First-principles data

## Sn2Si5GeC2 [Cm]
PET-OMAD-S (machine-learned potential) results
remark: doubtful: the cell and its end members may not have kept one structure
ΔH_mix relative to SnSi₃C (Cm) and SnGe₃C (Cm): -38.35 meV/atom